* Si2CN4 (space group #41), C-site Sb (SbC): DD-RSH-CAM (remark: the carriers may be the host's own; a charge may not be stable; this method missed its lab check) most positive stable charge state 1 e, lower limit of the stable charge states -3 e
* zinc-blende InP (space group #216), In-site Ce (CeIn): r2SCAN+rVV10 with HSE06 band edges (remark: not checked against measurements) most positive stable charge state 1 e, lower limit of the stable charge states 0.00 e
* luzonite Ga3AlAs4 (space group P-43m), interstitial Au, an ordered alloy: HSE06 hybrid DFT (remark: a lower state may be missing; this method missed its lab check) most positive stable charge state 1 e, lower limit of the stable charge states -1 e
* wurtzite CdS, S-site Bi (BiS): HSE06 hybrid DFT (remark: a further charge may be stable; not checked against measurements) most positive stable charge state 3 e, lower limit of the stable charge states -1 e
* MgZnO2 (space group Pmc21), interstitial K, an ordered alloy: DD-RSH-CAM (remark: a lower state may be missing; this method missed its lab check) most positive stable charge state 1 e, lower limit of the stable charge states 0.00 e
* rhombohedral MoS2, Mo-site Gd (GdMo): r2SCAN+rVV10 with HSE06 band edges (remark: this method missed its lab check) most positive stable charge state 0.00 e
* C-type Sc2O3, Sc-site Au (AuSc), at the 24d position, 6 × O at ⟨d⟩ = 2.12 Å: HSE06 hybrid DFT (remark: the carriers may be the host's own; a charge may not be stable) most positive stable charge state 2 e
* hexagonal CdSe, Cd-site Nb (NbCd): DD-RSH-CAM (remark: a further charge may be stable) most positive stable charge state 3 e, lower limit of the stable charge states 0.00 e
* GaAl3P4 (space group P-43m), Na on Ga's site, an ordered alloy: r2SCAN with HSE06 band edges most positive stable charge state 1 e, lower limit of the stable charge states -2 e
* cubic SrTiO3, Ti-site Gd (GdTi): HSE06 hybrid DFT (remark: not checked against measurements) most positive stable charge state 1 e, lower limit of the stable charge states -1 e
* BN (space group F-43m), Pb on B's site: DD-RSH-CAM (remark: a further charge may be stable; this method missed its lab check) most positive stable charge state 1 e, lower limit of the stable charge states 0.00 e
* InAl3P4 (space group #215), P-site O (OP), ordered alloy: DD-RSH-CAM (remark: this method missed its lab check) most positive stable charge state 1 e, lower limit of the stable charge states -1 e
* tetragonal PbTiO3 (space group P4mm), Ir on Pb's site: HSE06 hybrid DFT (remark: a charge may not be stable) most positive stable charge state 3 e
* InAlP2 (space group #115), In-site Li (LiIn): DD-RSH-CAM (remark: a charge may not be stable; a further charge may be stable) most positive stable charge state 0.00 e
* Ge4Se3S (space group P-1), Zn on Ge's site, an ordered alloy, on the 2i site with 1 S + 2 Se neighbours at a mean 2.53 Å: r2SCAN+rVV10 with HSE06 band edges (remark: a charge may not be stable) most positive stable charge state 0.00 e, lower limit of the stable charge states -2 e
* GaAl7N8 (space group #8), Al-site Sc (ScAl), chemically ordered alloy, 2a site, 4 N neighbors, mean bond length 1.90 Å: DD-RSH-CAM most positive stable charge state 1 e, lower limit of the stable charge states 0.00 e
* stibnite Sb2S3, interstitial C atom (C_i): HSE06 hybrid DFT (remark: a lower state may be missing; this method missed its lab check) most positive stable charge state 4 e, lower limit of the stable charge states -2 e
* ordered inverse spinel Zn2SnO4 (space group #91), Sn-site Y (YSn): HSE06 hybrid DFT (remark: not checked against measurements) most positive stable charge state 1 e, lower limit of the stable charge states -1 e
* MgZnSe2 (space group #115), Zn-site Sn (SnZn), ordered alloy: DD-RSH-CAM most positive stable charge state 2 e, lower limit of the stable charge states 0.00 e
* ferroelectric LiTaO3 (space group #161), Ta-site Bi (BiTa): HSE06 hybrid DFT (remark: a further charge may be stable) most positive stable charge state 0.00 e, lower limit of the stable charge states -2 e
* CdI2-type HfS2, Hf-site K (KHf): DD-RSH-CAM most positive stable charge state 1 e
* MgZn3Se4 (space group #215), Zn-site Cr (CrZn), ordered alloy: DD-RSH-CAM (remark: this method missed its lab check) most positive stable charge state 1 e, lower limit of the stable charge states -1 e
* InAl3As4 (space group #215), As-site Se (SeAs), ordered alloy: HSE06 hybrid DFT (remark: this method missed its lab check) most positive stable charge state 1 e, lower limit of the stable charge states 0.00 e
* Al8SbAs7 (space group #216), interstitial Mo atom (Mo_i), ordered alloy: HSE06 hybrid DFT (remark: a lower state may be missing; a further charge may be stable; a charge may not be stable; this method missed its lab check) most positive stable charge state 2 e